corundum-type Mg$_{4}$Ta$_{2}$O$_{9}$ (space group P$\bar{3}$c1, No. 165), +2.4% biaxial strain in the (11-20) plane, other dimensions held | r2SCAN meta-GGA (remark: doubtful) | direction-averaged hole mass m$_{h}$ (harmonic mean): 1.288 m_0
Bi$_{5}$SbTe$_{9}$, 2D sheet, +1% biaxial strain in its plane | r²SCAN+rVV10 | direction-averaged hole mass m$_{h}$ (harmonic mean): 0.851 m_0
MgGeO$_{2}$ (space group Cmc2$_{1}$, No. 36), +0.75% uniaxial strain along [010] | rev-vdW-DF2 | direction-averaged hole mass m$_{h}$ (harmonic mean): 0.980 m_0 | strain energy: 0.103 meV/atom | applied uniaxial stress (σ > 0 for tension): 0.568 GPa
CsPbF$_{3}$ (space group Pm$\bar{3}$m, No. 221), on the lattice of CsCaF3 | DFT-LDA | direction-averaged hole mass m$_{h}$ (harmonic mean): 0.202 m_0
BiSi$_{2}$NbO$_{8}$ (space group I$\bar{4}$m2, No. 119) | r2SCAN meta-GGA | direction-averaged hole mass m$_{h}$ (harmonic mean): 0.589 m_0
thenardite (Na$_{2}$SO$_{4}$) | r²SCAN+D4 (remark: doubtful) | direction-averaged hole mass m$_{h}$ (harmonic mean): 3.958 m_0
ordered Sn$_{0.5}$Si$_{0.5}$S$_{2}$ (space group C2, No. 5) | DFT (PBEsol) (remark: doubtful) | direction-averaged hole mass m$_{h}$ (harmonic mean): 1.414 m_0
ordered Mg$_{0.5}$Zn$_{0.5}$O (space group R$\bar{3}$m, No. 166) | mBJ | direction-averaged hole mass m$_{h}$ (harmonic mean): 1.500 m_0